Computed values

With r²SCAN+rVV10, we obtain for one Ar atom in silicon oxycarbide (amorphous, 9 at% C, 0 at% H, model formula Si₄₂C₁₀O₆₄) (at one cell's bottleneck, in a ring of 7 Si and 7 O atoms, centred 2.26 Å from the nearest atom of the undisturbed glass, closest contact Ar to O 2.60 Å, at the transition state) (remark: the glass is a bond-switching model) an ω_harm of the guest (highest mode, fixed host) of 250 cm⁻¹ and a 2nd largest harmonic wavenumber of the guest species with the host immobilized of 170 cm⁻¹.

Calculations on the elementary step CH₃CH* → CH₃C* + H* at the Al/Co-terminated (110) surface of CoAl with harmonic transition-state theory on rev-vdW-DF2 (remark: this method missed its lab check on barriers) yield a decadic logarithm of the forward rate coefficient in s⁻¹ at 200 °C of 13.0, a decadic logarithm of the forward rate coefficient in s⁻¹ at 300 °C of 13.0, a decadic logarithm of the forward rate coefficient in s⁻¹ at 400 °C of 13.0 and a lg(k_rev/s⁻¹) at 300 °C, site-normalised, unit coverages of 5.3.

With vdW-DF2, we obtain for SiMe3(NHSiMe3) adsorbed on bare RuO2(110) (coverage 0.85 per nm², intact) (remark: the same calculation in r2SCAN+rVV10 missed its lab check) a binding energy to the surface (negative if bound) of -1.52 eV.

With ωB97M-V/SMD//B3LYP-D4, we obtain for the aqueous-phase reaction between CH₃C(O)OOH and Si(CH₃)(OSiH₃)₃ forming CH₃COOH and Si(OCH₃)(OSiH₃)₃ (undissociated molecules at 1 mol/L in pure water, no explicit solvent) (remark: checked against only a few measurements) a Gibbs free energy of reaction at 25 °C of -325.9 kJ mol⁻¹ and a change in electronic energy on reaction of -336.2 kJ mol⁻¹.

Calculations on the reaction RuO4 → RuO4* (between the inhibitors) at a full inhibitor layer of acetylacetone (enol) (bound by Hacac → C5H7O2* + ½ H2; 3.4 per nm²) on clean TiN (100) facet (1.78 nm² cell) with optB88-vdW//r²SCAN+rVV10 (remark: not checked against measurements; its electronic state is in doubt; the adsorbed precursor is ionized, so this holds only at about one per cell; the top may be a constrained point on the way into the layer) yield a surface reaction barrier starting from the adsorbed state of 1.02 eV.

With transition-state theory on rev-vdW-DF2//r²SCAN+rVV10, we obtain for the reaction Hf(OiPr)4 → Hf(OiPr)3* + OiPr* (Hf(OiPr)4 = tetraisopropoxohafnium) at a full inhibitor layer of butanethiol (bound by BuSH → C4H9S* + ½ H2; 5.7 per nm²), less one molecule per cell, on bare Ru(0001) (1.57 nm² cell, gas at 10 Pa) (remark: not checked against measurements; from a constrained structure, not a true saddle; the final products' energy is unknown; with estimated vibrations) a log10 of the net rate per site in s⁻¹ at 150 °C, ignoring competing reactions of -44.2, a log10 of the net rate per site in s⁻¹ at 250 °C, ignoring competing reactions of -36.8 and a log10 of the net rate per site in s⁻¹ at 350 °C, ignoring competing reactions of -31.7.

With r²SCAN ΔSCF on r²SCAN+rVV10 geometries, we obtain for a C atom (in C2H5; bonded to 2 H and C, and to 3 Mo of the surface) of the adsorbed product of the step ZnEt2 → ZnEt* + Et* on bare Mo(110) (coverage 0.89 per nm²) (remark: its lab check passed, but had no case like this; the product may have lower forms) a C 1s binding energy (referenced to the Fermi level, calibrated to one measured line) of 284.57 eV.

Calculations on a Ga atom (neighbours O at 1.82, 1.84 and 1.94 Å; nearest metal In at 3.14 Å; 1.57 Å from the defect) with the most spin in its sphere at an O vacancy (charge +1; the missing O was bonded to 2 In and 1 Ga; nearest metals Ga at 1.6 Å, In at 2.5 Å, In at 2.6 Å, Zn at 2.9 Å and Ga at 2.9 Å) in amorphous indium gallium zinc oxide with an atomic ratio of In:Ga:Zn = 2:3:1 with DFT (r2SCAN) (remark: not checked against measurements; a learned potential made the glass; this method's Ga and In couplings were 30 to 70% too small in two measured radicals; the isotropic part lacks core polarization; this form is never the stable one in HSE06) yield an isotropic hyperfine parameter for ⁶⁹Ga of 1991 MHz, a smallest-magnitude ⁶⁹Ga A-tensor principal value of 1926 MHz, an intermediate-magnitude principal value of the ⁶⁹Ga hyperfine tensor of 1929 MHz and a principal ⁶⁹Ga hyperfine coupling constant of largest magnitude of 2118 MHz.